Calculated properties

r²SCAN+rVV10 predicts that a sheet of CoSe has an E_f of 0.0 eV/atom. vdW-DF-cx predicts that AgBaBi2Pd [P4/nmm, No. 129] (remark: doubtful: it includes the strain energy of another functional's geometry) has an E_f of -0.6 eV/atom. r2SCAN meta-GGA predicts that AgCo4Cu [P4/mmm, No. 123] (periodic 1/1 multilayer) (remark: doubtful: it includes the strain energy of another functional's geometry) has an E_f of 0.2 eV/atom. LAK gives CaPbCu4O6 [P21/m] (2 + 2 superlattice) (remark: doubtful: it includes the strain energy of another functional's geometry) an E_f of -1.3 eV/atom. MACE-MPA-0 (machine-learned potential) predicts that Ag6Cu4ScZr [Pmn2_1, No. 31] (periodic 2/2 multilayer) has an E_f of -0.1 eV/atom. r²SCAN+D3(BJ) gives BaH2In2Sn2Sr [Pm, No. 6] (periodic 1/1 multilayer) (remark: doubtful: it includes the strain energy of another functional's geometry) an E_f of -0.6 eV/atom. r²SCAN+rVV10 predicts that Ca4AgAuN2 [Amm2] (1 + 1 superlattice) (remark: doubtful: it includes the strain energy of another functional's geometry) has an E_f of -0.9 eV/atom. MS-B86bl gives GePTe2Y4 [Cmmm, No. 65] (remark: doubtful: it includes the strain energy of another functional's geometry) an E_f of -1.3 eV/atom. DFT (PBEsol) predicts that yttrium chromate(V) (YCrO4) [I4_1/amd, No. 141] has an E_f of -2.7 eV/atom. HSE06 hybrid DFT gives BiMgSr [I4/mmm, No. 139] (remark: doubtful: it includes the strain energy of another functional's geometry) an E_f of -0.7 eV/atom. RPA@r²SCAN gives CoHf2Ni [Amm2, No. 38] an E_f of -0.4 eV/atom. r2SCAN meta-GGA gives full-Heusler AuBiSr2 an E_f of -1.0 eV/atom.